Calculated properties

Task: estimate the HSE06 result for a Si atom (bonded to 4 Si at 2.32 to 2.39 Å; 2.5 Å from the defect's centre; 1.4 Å into the Si from the interface) at an O vacancy with added H (charge 0; spin moment 1 μB; 1.1 Å into the Si from the interface) in a stack of SiO2/Si(001) (model 2) (remark: one small model of the interface; the passivant doesn't stay bonded at the defect).
Answer: Si IAO charge (ground state) -0.14 e